Calculated properties

amorphous Si40O40N18C10H14 cell representing SiOCN with 11 at.% H, reaction Si-C + NH3 → Si-NH2 + H-C of one molecule with one Si-C bond, attack on Si bonded to 1 O and 3 C, cleaving one typical 1.84 Å bond to C that carries 2 H and 2 Si, at 105°, 109° and 114° to that bond
functional: transition-state theory on r2SCAN+rVV10
remark: not checked against measurements; the glass is a bond-switching model; other bonds change too; may be several orders of magnitude too high; no tunnelling or back reaction
log10 of the reaction rate per bond in s⁻¹ at 25 °C, in equilibrium with the gas at 1 bar: -37.8

non-crystalline Hf2Si2O5N2, reaction Si-N + H2O → Si-OH + H-N of one molecule with one Si-N bond, for a single 1.69 Å bond selected for its low transition-state energy, attacked Si coordinated by 3 O and 1 N, leaving N by 1 Si and 3 Hf at 95°, 97° and 138° to that bond
functional: transition-state theory on r2SCAN+rVV10
remark: not checked against measurements; a learned potential made the glass; other bonds change too; may be several orders of magnitude too high; the search is unsure in glasses with a metal; the attacked bond doesn't fully break; no tunnelling or back reaction
log10 of the reaction rate per bond in s⁻¹ at 25 °C, in equilibrium with the gas at 1 bar: 1.0

amorphous SiO2 network averaging 1/6 OH group per Si atom (model stoichiometry Si36O75H6), reaction Si-OH + HF → Si-F + H2O of one molecule with one Si-OH bond, for a single site chosen for its low-energy transition state, bond length 1.62 Å, the Si under attack bound to 4 O and the departing O to 1 H and 1 Si at 122° to that bond
functional: transition-state theory on r2SCAN+rVV10
remark: not checked against measurements; the glass is a bond-switching model; may be several orders of magnitude too high; the highest of 2 saddles; counted from a lower form of the glass; no tunnelling or back reaction
log10 of the reaction rate per bond in s⁻¹ at 25 °C, in equilibrium with the gas at 1 bar: -3.1

hydrogenated amorphous silicon carbonitride (SiCN:H) with 21% H (modelled as Si46N32C26H28), reaction Si-C + NH3 → Si-NH2 + H-C of one molecule with one Si-C bond, at one 1.9 Å bond picked as typical, with the attacked Si bonded to 2 N and 2 C, and the leaving C to 2 H and 2 Si at angles of 107°, 110° and 112° to the bond
functional: transition-state theory on r2SCAN+rVV10
remark: not checked against measurements; the glass is a bond-switching model; other bonds change too; this glass's gap and easiest reactions may be those of defects; may be several orders of magnitude too high; the highest of 2 saddles; a higher saddle may lie on the way; no tunnelling or back reaction
log10 of the reaction rate per bond in s⁻¹ at 25 °C, in equilibrium with the gas at 1 bar: -39.6